aluminum nitride (AlN), substitutional Mg on the Al site adjacent to substitutional Ti on the Al site (Mg<sub>Al</sub>–Ti<sub>Al</sub>), charge +1, spin 1/2, about Cs symmetry, nucleus: Ti with 4 N at 1.88 to 1.93 Å, part of the defect, 4.99 Å from the atom with the most spin | DD-PBE0 on HSE06 geometries (remark: transition-metal guests' couplings missed their lab check) | A<sub>iso</sub>(⁴⁷Ti) -0.76 MHz | dipolar hyperfine constant T for ⁴⁷Ti (A∥ = a<sub>iso</sub> + 2T) -0.12 MHz
gaseous P(OEt)3, name: triethoxyphosphine | binary-encounter-Bethe (BEB) theory on G0W0 levels//ωB97X-D3(BJ) (remark: not checked against measurements) | total cross section for ionization by electron impact at 70 eV 25.8 Å² | total cross section for ionization by electron impact at 100 eV 25.4 Å² | total cross section for ionization by electron impact at 200 eV 20.5 Å² | total cross section for ionization by electron impact at 500 eV 12.2 Å² | total cross section for ionization by electron impact at 1000 eV 7.44 Å²
amorphous sp²-BN, reaction B-N + H2S → B-SH + H-N of one molecule with one B-N bond, at one 1.41 Å bond picked for a low transition state, with the attacked B bonded to 3 N, and the leaving N to 3 B at angles of 112° and 123° to the bond, at the transition state | r²SCAN+rVV10 (remark: the glass is a bond-switching model; other bonds change too; the highest of 2 saddles; the attacked bond doesn't fully break) | interatomic distance from the attacked B center to the leaving-group N 1.53 Å | distance between the attacked B and the S of the molecule 2.53 Å | internuclear distance r from the transferred H to the S of the attacking molecule 2.33 Å | N···H distance (leaving atom to transferred atom) 1.03 Å
CHOH on the hfac-covered Ir(111) surface (1.9 hfac nm⁻²), 1.61 nm² cell, hfac: hexafluoroacetylacetonate | rev-vdW-DF2 | shortest interfacial C–Ir bond, adsorbate C to surface Ir 1.93 Å | length of the C–H bond in the adsorbed state 1.11 Å | length of the C–O bond in the adsorbed state 1.29 Å | length of the O–H bond in the adsorbed state 1.03 Å
cyclo[C(CH<sub>2</sub>CH<sub>3</sub>)(SiI<sub>2</sub>)CHCHCHCH]* → cyclo[C(CH<sub>2</sub>CH<sub>3</sub>)(SiI)CHCHCHCH]* + I* on Co/Si-terminated CoSi<sub>2</sub>(110) | rev-vdW-DF2 (remark: this method missed its lab check) | intrinsic activation energy of the surface step, from the adsorbed reactant 0.08 eV
Pd_5 cluster on β-Si<sub>3</sub>N<sub>4</sub>(10-10) with 4.5 NH<sub>2</sub> and 4.5 NH groups per nm², lowest form found, unreacted with the surface | GGA-PBEsol (remark: the same calculation in r2SCAN+rVV10 missed its lab check) | formation energy per metal atom (reference: bulk metal) 1.63 eV | binding energy per atom relative to free atoms (positive = bound) 2.81 eV | energy required to break up into separate 3- and 2-atom clusters on the surface 2.27 eV
otherwise hydrogen-terminated Si(001) 2x1 surface with rebonded SB-type steps, reaction C2H4(g) → C2H4* (addition to dangling bonds; one C atom bonds to each site) at the two atoms of the upper terrace's last dimer (bare Si and bare Si), 4.73 nm² cell | r²SCAN+rVV10 | ZPE(TS) − ZPE(adsorbed state) -0.01 eV | ΔE<sub>ZPE</sub> of the TS with respect to the separated reactants 0.05 eV | change in zero-point energy on adsorption, before reaction 0.06 eV | ZPE correction to the reaction energy, separated reactants → product 0.10 eV
amorphous gallium-zinc oxide (1:2 Ga:Zn), Zn atom (bonded to 4 O; 3.24 Å from the defect) at interstitial H (charge -1; as a hydroxyl; nearest metals Ga at 2.5 Å, Zn at 2.6 Å, Zn at 2.7 Å, Zn at 2.8 Å and Ga at 2.8 Å) | r²SCAN (remark: such values missed their lab check; a learned potential made the glass; metals trap two of the electrons, and in HSE06 such forms are almost never as stable as charge +1; the sign means little, as η is near 1) | C_Q (e²qQ/h) of ⁶⁷Zn -16.4 MHz | EFG tensor asymmetry 0.92
amorphous InGaZnO4 (cooled at 3 K/ps), O atom (neighbours Ga at 1.77 Å (which has 3 O), Zn at 1.96 Å (4 O), In at 2.19 Å (5 O); 3.48 Å from the defect) at an O vacancy (charge +2; the missing O was bonded to 1 Ga and 2 Zn; nearest metals Zn at 2.2 Å, Ga at 2.7 Å, Zn at 2.8 Å, Zn at 3.0 Å and Ga at 3.5 Å), 1 eV broadening, energy scale calibrated to ZnO's measured peak | r²SCAN with half a core hole (remark: not checked against measurements; a learned potential made the glass; includes a lasting rearrangement of the glass) | oxygen K-edge photoabsorption cross section at peak 1 of 3 1.08 Mb | O K-edge XANES peak height (absolute cross section, 2nd of 3 peaks) 0.92 Mb | σ<sub>abs</sub> at the 3rd of 3 O K-edge peaks 0.51 Mb
m-ZrO<sub>2</sub>, substitutional Pd on the Zr site (Pd<sub>Zr</sub>), net spin 1 μB at charge -1 and 0 μB at charge -2, in a metastable form at charge -2 | HISS (remark: a lower electronic state was found) | total mass-weighted distortion ΔQ (-1/-2) 2.13 amu^½ Å | maximum atomic displacement between charge states -1 and -2 0.27 Å
single Ti adatom at a B-type step on Ti(0001) | transition-state theory on r²SCAN+rVV10 with PBEsol's prefactor (remark: this method missed its lab check on barriers; functionals disagree on its spin) | k<sub>edge</sub> per path for hopping along the step foot (T = 25 °C) 1.1e+10 s⁻¹ | k<sub>edge</sub> per path for hopping along the step foot (T = 100 °C) 3.3e+10 s⁻¹ | k<sub>edge</sub> per path for hopping along the step foot (T = 250 °C) 1.2e+11 s⁻¹
gallium arsenide (GaAs), substitutional Ir on the Ga site (Ir<sub>Ga</sub>), charge 0, spin 1, about Cs symmetry, nucleus: Ga with 4 As at 2.45 to 2.46 Å, 4.01 Å from the atom with the most spin, mean of 2 alike | r²SCAN on HSE06 geometries (remark: the ground state is unsure; the isotropic part lacks core polarization; in a test radical the isotropic part was over 25% off the all-electron value) | ⁶⁹Ga isotropic hyperfine coupling 55.8 MHz | ⁶⁹Ga anisotropic hyperfine parameter b (A∥ = a + 2b) 3.09 MHz
a free-standing (-111) film of 6 cation layers cut from monoclinic (P21/c) HfO2, with 2 H2O taken up on each face, doped with 1 Si for Hf per 44 Å² cell, dopants in the middle layers | LDA on r²SCAN+rVV10 geometries (remark: not checked against measurements; sensitive to the arrangement of H) | doping-induced change in vacuum-level offset (absolute value) 0.05 eV
isolated Ir atom dissolved in borosilicate glass (B/Si = 4/15), charge 0, mean over cells' lowest sites | r²SCAN (remark: the glass is a bond-switching model) | Q<sub>B</sub>(Ir) -0.14 e | total magnetic moment 1 μB
gas-phase reaction Cu(NH2) → Cu + NH2 | a collision-limit estimate on CCSD(T)//PBE0-D3(BJ) (remark: not checked against measurements; the program warned about an electronic state) | log10 of an upper bound on the high-pressure rate constant in s⁻¹ at 200 °C -13.1 | log10 of an upper bound on the high-pressure rate constant in s⁻¹ at 300 °C -8.1 | log10 of an upper bound on the high-pressure rate constant in s⁻¹ at 400 °C -4.5
Al(CH<sub>3</sub>)<sub>3</sub>F* dissociation into Al(CH<sub>3</sub>)<sub>2</sub>F* and CH<sub>3</sub>* on Mo(321) | RPBE//rev-vdW-DF2 (remark: a bond is so stretched that an adsorbate may be little more than its pieces) | intrinsic activation energy of the surface step, from the adsorbed reactant 0.03 eV
an As vacancy near the interface of Al2O3 on Ga-terminated GaAs(001), 4.7 Å into the GaAs from interface 1, the upper cation-terminated (001) face of GaAs against Al2O3, at a site bonded to 4 Ga | TASK (remark: one site in one model; one charge is only metastable; the same calculation in HSE06 missed its lab check) | ε(+2/+1) − E<sub>VBM</sub>, GaAs -0.65 eV
theta-Al<sub>2</sub>O<sub>3</sub>, substitutional F on the O site adjacent to substitutional Mg on the Al site (F<sub>O</sub>–Mg<sub>Al</sub>), in its lowest form at each charge | HSE (remark: not checked against measurements) | relaxation volume (charge state +1, electron reservoir at the VBM) 7.0 Å³ | relaxation volume ΔV<sub>rel</sub> of the +1 charge state, Fermi energy at the conduction band edge 14.2 Å³
Mg3CdTe4 [P-43m], Co on Cd's site, an ordered alloy, with the pure elements as reservoirs | HSE (remark: a hybrid suits this metal reservoir poorly; not checked against measurements) | formation energy with the Fermi level at midgap 0.30 eV | favored charge state for the Fermi level at the gap center 0.00 e | defect formation energy ΔH<sub>D</sub>,q (q = 0, E<sub>F</sub> = E<sub>V</sub>) 0.30 eV | defect formation energy ΔH<sub>D</sub>,q (q = -1, E<sub>F</sub> = E<sub>V</sub>) 2.60 eV
indium phosphide (InP), P-on-In antisite defect adjacent to a vacancy on the In sublattice (P<sub>In</sub>–V<sub>In</sub>), charge 0, spin 1/2, about Cs symmetry, nucleus: P with 3 In at 2.55 to 2.56 Å, with the most spin | r²SCAN on HSE06 geometries (remark: a lower, rearranged state exists) | spin density integrated over the atom's Voronoi cell 0.714 electrons
bare Ge(100) in the p(2×2) buckled-dimer reconstruction, C atom (bonded to 3 H and C; one of 2 alike) of intact adsorbed acetone, coverage 0.78 per nm² | PBEsol ΔSCF on r²SCAN+rVV10 geometries | BE(C 1s) relative to E<sub>vac</sub> of the surface prior to adsorption (single-line experimental calibration) 289.08 eV
substrate-free ZrO<sub>2</sub> film with a thickness of 6 cation layers, cut parallel to the (001) plane of the polar Pca21 crystal, polar axis c, 1×2 cell, with 2 × (OH⁻ added on the positive face and H⁺ added on the negative face), doped with 2 Nd for Zr and 1 O vacancy per 53 Å² cell, dopants in the outermost cation layer at the polarization's positive face | r²SCAN+rVV10 (remark: not checked against measurements; includes a lasting rearrangement of the host) | average effective coordination number (ECN) of neodymium atoms 6.25 | average Nd–ligand distance in the first coordination shell 2.420 Å | average Bader charge of Nd 2.19 e | shortest Nd–Nd distance 3.66 Å | shortest Nd–V_O distance 2.35 Å | mean change in the vectors of bonds distant from the dopant sites 0.02 Å
Y on W's site in amorphous W36Si14N50, mean over sites | r²SCAN (remark: a learned potential made the glass) | Q<sub>B</sub>(Y) 1.85 e | Bader region volume of the Y atom 13.2 Å³ | μ(Y) 0 μB | separation of the yttrium atom from its closest neighbor 2.19 Å
alpha-quartz GeO<sub>2</sub>, substitutional F on the O site adjacent to substitutional Hf on the Ge site (F<sub>O</sub>–Hf<sub>Ge</sub>), charge 0, spin 1/2, about C1 symmetry, nucleus: Ge with 3 O at 1.75 to 1.77 Å, with the most spin | DD-PBE0 on HSE06 geometries (remark: this charge is never the stable one; the isotropic part lacks core polarization) | isotropic ⁷³Ge hyperfine constant -548 MHz | ⁷³Ge dipolar hyperfine constant T (A∥ = a<sub>iso</sub> + 2T) -20.0 MHz
chlorine-passivated germanium (001) surface with 2×1 periodicity, reaction SiH2(g) + Cl* → SiH2Cl* (insertion in a surface bond) at a surface Sn atom next to Ge, 2.56 nm² cell | transition-state theory on rev-vdW-DF2//r²SCAN+rVV10 (remark: not checked against measurements; a lower path may exist) | log10 k<sub>ads</sub>→TS (k in s⁻¹) at 300 °C 10.2 | log10 k<sub>ads</sub>→TS (k in s⁻¹) at 400 °C 10.5 | log10 k<sub>ads</sub>→TS (k in s⁻¹) at 500 °C 10.7
vanadium nitride (VN) [P-6m2, #187], substitutional Rh on the N site (Rh<sub>N</sub>), rich limits set by the pure elements or spontaneous vacancies, ignoring other compounds | RPBE on r²SCAN geometries (remark: not checked against measurements; may not be converged with the cell's size) | heat of solution of bulk rhodium at the V-rich limit 6.31 eV | heat of solution of bulk rhodium at the N-rich limit 8.26 eV
activated complex through which Pt(CH<sub>2</sub>CHCH<sub>2</sub>)<sub>2</sub> and Si<sub>2</sub>H<sub>6</sub> exchange ligands in the gas phase to form PtH(CH<sub>2</sub>CHCH<sub>2</sub>) and CH<sub>2</sub>CHCH<sub>2</sub>SiH<sub>2</sub>SiH<sub>3</sub>, singlet path, step 2 of 2 | ωB97X-D3(BJ) | magnitude of ν<sub>imag</sub> 177 cm^-1 | length of the additional Pt-Si bond between the two reactants 2.39 Å | Mayer bond index of the additional Pt–Si bond joining the two reactants 0.58 | Σq_Hirshfeld (atoms of reactant 1) 0.17 e
Hf [P6<sub>3</sub>/mmc, #194], bound vacancy–boron pair, B next to 6 Hf, including the vacancy's formation, B taken from B2H6 with release of H2 | RPBE on rescaled r²SCAN geometries (remark: not checked against measurements; a site further from the vacancy may bind it more) | solution energy E<sub>sol</sub> excluding zero-point energy 1.84 eV | dissolution energy with r2SCAN zero-point correction 1.52 eV
the gas-phase addition Ta((CH3)3CN)(N(CH3)2)3 + BCl3 → Ta(BCl2NC(CH3)3)(N(CH3)2)3Cl | r²SCAN-D4//ωB97X-D3(BJ) (remark: not checked against measurements; a lower saddle may exist) | enthalpy change at 298 K from the separated reactants to the singlet activated complex of step 2 of 2 -113.1 kJ mol⁻¹
amorphous gallium-zinc oxide (5:1 Ga:Zn), O atom (bonded to 3 Ga; 2.62 Å from the defect) (the higher in coupling of 2 such) at interstitial H (charge -1; as H on metal; nearest metals Ga at 1.6 Å, Ga at 2.6 Å, Ga at 2.7 Å, Ga at 2.8 Å and Zn at 2.9 Å) | HSE06 on r²SCAN geometries (remark: such values missed their lab check; a learned potential made the glass; usually not the lowest form at this charge) | C_Q(¹⁷O) 5.30 MHz
amorphous indium-gallium oxide (1:2 In:Ga), O atom (bonded to 2 In and 2 Ga at 1.91 to 2.27 Å), defect-free, quenched sample 7 | r²SCAN with semicore states (remark: such values missed their lab check; a learned potential made the glass) | C_Q(¹⁷O) -3.32 MHz
the aqueous cleavage of the Si-H bond of Si(SiH3)3-H (a cluster model of silicon) by HF2⁻, 4 further explicit waters, etchant at 1 mol/L, an alternative to the lowest path found, direct path with no adduct | ωB97M-V/C-PCM//B3LYP-D4 (remark: this method missed its lab check) | Gibbs free energy barrier at 25 °C (largest rise from the reactants or any preceding minimum) 105.6 kJ mol⁻¹